## ordered PbS₀.₅Se₀.₅, free-standing 2D crystal, +1% uniaxial strain in its plane, at right angles to a shortest lattice vector
PET-OMat-S (machine-learned potential) results
lowest zone-center optical phonon frequency (negative if imaginary): 35.76 cm^-1

## GaCe₃ in #221
MACE-MPA-0 (machine-learned potential) results
lowest zone-center optical phonon frequency (negative if imaginary): 39.56 cm^-1

## InAs, +2.25% biaxial strain in the (110) plane, other dimensions held
PBEsol+D3(BJ)-ATM results
lowest zone-center optical phonon frequency (negative if imaginary): 202.7 cm^-1

## VMnSb₂Br₂ in #6
SevenNet-0 (machine-learned potential) results
remark: doubtful: it relaxed to a cell whose proportions differ from the given one's by over 8%
lowest zone-center optical phonon frequency (negative if imaginary): 28.13 cm^-1

## HfWO4 in C2/m
MACE-MPA-0 (machine-learned potential) results
remark: doubtful: it relaxed to a cell whose proportions differ from the given one's by over 8%
lowest zone-center optical phonon frequency (negative if imaginary): 56.88 cm^-1

## wurtzite MgO, +2.25% shear strain between [1-100] and [11-20]
PET-OMAD-S (machine-learned potential) results
lowest zone-center optical phonon frequency (negative if imaginary): 181.6 cm^-1

## hcp Ni in P63/mmc, -0.8% biaxial strain in the (11-20) plane
CHGNet 0.3.0 (machine-learned potential) results
lowest zone-center optical phonon frequency (negative if imaginary): 153.1 cm^-1

## TiCl4 in P2/c
PBE+D3(BJ) results
lowest zone-center optical phonon frequency (negative if imaginary): 46.27 cm^-1
one-third of the trace of the high-frequency dielectric tensor: 3.982
isotropically averaged refractive index n(λ → ∞): 1.995

## ordered Ge₀.₁₂₅Si₀.₈₇₅ in #115, -3% biaxial strain in the (001) plane
revPBE results
lowest zone-center optical phonon frequency (negative if imaginary): 99.40 cm^-1

## PdGe in P63mc, on the lattice of PbGe
PBEsol results
lowest zone-center optical phonon frequency (negative if imaginary): -42.02 cm^-1

## TiN, +3% biaxial strain in the (001) plane
LDA results
lowest zone-center optical phonon frequency (negative if imaginary): 456.6 cm^-1

## Pb₇S₂Se₅ in #166
MACE-MPA-0 (machine-learned potential) results
lowest zone-center optical phonon frequency (negative if imaginary): 20.27 cm^-1